First-principles data

1. Rb5Li8Mg6H8F17 in Cmmm: the Bethe-Salpeter equation (on r²SCAN's bands) offset above S<sub>1</sub> of the lowest singlet exciton that is not optically dark 0.000 meV, energy of the first bright exciton relative to the lowest singlet exciton 0.000 meV